Simulation summary

When AgZn2AlTe4 in I-42m (temperature: 300) is calculated with Boltzmann equation in the hybrid HSE06, the mean lattice thermal conductivity at 300 K by the Boltzmann equation in HSE06 is 4.85 W/(m K), the lattice thermal conductivity in its worst direction at 300 K by the Boltzmann equation in HSE06 is 4.66 W/(m K), the ratio of the best direction's lattice thermal conductivity to the worst's at 300 K by the Boltzmann equation in HSE06 is 1.06, the mean width of the phonons, as a share of their frequency, at 300 K by the Boltzmann equation in HSE06 is 1.30 % and the share of the lattice thermal conductivity that is tunnelling between modes at 300 K by the Boltzmann equation in HSE06 is 2.00 %.
We ran Slack's formula on r²SCAN's elastic constants on the magnesium zinc sulfide MgZnS2 in P-4m2, #115 and found that its lattice thermal conductivity at 300 K by Slack's formula is 4.9 W/(m K).
When Cu3Mn2O4S4Sr4 in Ibam, #72 is calculated with DFT (r2SCAN) (remark: the magnetic order is undecided), the largest atomic moment is 3.62 μB, the magnetisation is 0.00 T, the size of the spin polarisation at Fermi level is 0.00 % and the lead of parallel spins over the best other order is -3 meV per magnetic atom.
We ran AMSET without the carriers' screening of phonons (r²SCAN's bands fitted to HSE06's, with spin-orbit coupling) on As2CuGa3Se2 in P-4m2, #115 and found that its mobility with 10¹⁹ electrons per cm³ at 600 K by AMSET is 425 cm²/(V s).
When the hafnium titanium nitride HfTi2N4 in Cmcm, #63 is calculated with Boltzmann equation in r²SCAN (remark: without scattering by electrons; metallic, and in good metals electrons carry most of the heat; the lattice part leaves out scattering by electrons, so may be too high), the ratio of the best direction's lattice thermal conductivity to the worst's at 300 K by the Boltzmann equation in r2SCAN is 2.67, the lattice thermal conductivity in its worst direction at 300 K by the Boltzmann equation in r2SCAN is 5.16 W/(m K) and the mean lattice thermal conductivity in r2SCAN at 300 K is 8.1 W/(m K).
When the palladium zinc selenide Pd5ZnSe in P4/mmm, #123 is calculated with DFT (r2SCAN), the spin polarisation of the current, negative for the minority spin is 0.00 %, the lowest plasma frequency of any direction is 2.59 eV, the highest plasma frequency of any direction is 3.60 eV, the resistivity times mean free path is 29.1 10⁻¹⁶ Ω m², the resistivity times mean free path, along the best axis is 22.1 10⁻¹⁶ Ω m² and the resistivity times mean free path, along the worst axis is 34.7 10⁻¹⁶ Ω m².
We ran hybrid DFT (HSE06) on Y3VO6 in Cmc21 and found that its calculated least direct gap is 3.08 eV.
When the neodymium copper antimonide Nd3Cu3Sb4 in I-43d, #220 is calculated with HSEsol (remark: 4f levels left out), the calculated band gap is 0.43 eV.